Calculated properties

With r²SCAN+U, we obtain for Fe$_4$OF$_6$ (space group C2/c) a modulus of elasticity in shear of 38 GPa and a Young's modulus of 102 GPa.
Calculations on CaMgF$_4$ (space group C2/c) with r2SCAN yield a volume per atom of 12.2 Å^3/atom.
Calculations on 27R-silicon carbide with r2SCAN yield a phonon thermal conductivity κ$_{ph}$ in the direction where it is highest, from the Boltzmann equation with r2SCAN at 300 K of 398.86 W m⁻¹ K⁻¹ and a lattice thermal conductivity enhancement on isotopic purification at 300 K (r2SCAN) of 12.8 %.
With r2SCAN, we obtain for a (010)-oriented Sc$_6$Ni$_2$Pd surface (space group Immm) (nonmagnetic calculation) a surface energy σ of 1.45 J/m².
With r2SCAN, we obtain for the (133) surface of Cs2Au4Cd5 (space group Fmmm) a surface energy σ of 0.40 J/m².
Calculations on a (001)-oriented NaLaSe$_4$ surface (space group P4/nbm) with r²SCAN+rVV10 yield a VBM depth below vacuum of 2.88 eV.
With r²SCAN+U, we obtain for Li3CrV2O6 (space group C2/m) a magnetization M of 0.00 Bohr magnetons per atom.
Calculations on Ba$_3$LaTl$_4$ (space group P4/mmm) with r2SCAN yield a ΔH$_f$ of -0.52 eV atom⁻¹.
With r2SCAN, we obtain for a (21$\bar{3}$0)-oriented WC-type vanadium mononitride surface a surface energy σ of 3.62 J/m².
Calculations on HfSnO4 (space group P2/c) (temperature: 300, mass of: O, mass: 64.0) with Boltzmann equation in r²SCAN, with O's mass set to 64 yield a wave-like tunneling fraction of the lattice thermal conductivity at 300 K from the Boltzmann transport equation in r2SCAN with the mass of one element altered of 3.61 %, a r2SCAN BTE 4ph share of heat-carrying phonon scattering at T = 300 K with mass substitution on one element of 3.3 %, a Λ$_{50}$ at 300 K (phonon BTE, r2SCAN, mass of one element changed) of 35.4 nm, a lattice thermal conductivity along the a axis at 300 K from the Boltzmann transport equation in r2SCAN with the atomic mass of one element changed of 9.43 W m⁻¹ K⁻¹, a phonon thermal conductivity along the b axis at T = 300 K from r²SCAN Boltzmann transport calculations with the mass of one atomic species modified of 8.48 W m⁻¹ K⁻¹ and a κ$_{ph}$ ∥ c (300 K, phonon BTE, DFT-r2SCAN, modified mass for one element) of 10.29 W m⁻¹ K⁻¹.
With r2SCAN, we obtain for MnGa4 (space group Im-3m) a ΔH$_f$ of -0.14 eV atom⁻¹.
With r2SCAN, we obtain for Sn$_3$WO$_6$ (space group R3) a bulk modulus of 26 GPa.
With r²SCAN+rVV10, we obtain for Sc5Si6 (space group Cmmm) a magnetization M of 0.00 Bohr magnetons per atom.
Calculations on In$_2$Ga$_4$O$_9$ (space group C2/m) with r2SCAN yield a magnetization M of 0.00 Bohr magnetons per atom.
With HSE06, we obtain for AgZnGaS$_3$ (space group Cm) a κ$_L$ along the highest-κ$_L$ direction (BTE, HSE06, 300 K) of 4.42 W m⁻¹ K⁻¹.
With r2SCAN, we obtain for Gd$_2$TiO$_5$ (space group Pnma) a modulus of elasticity in shear of 66 GPa and a Young's modulus of 172 GPa.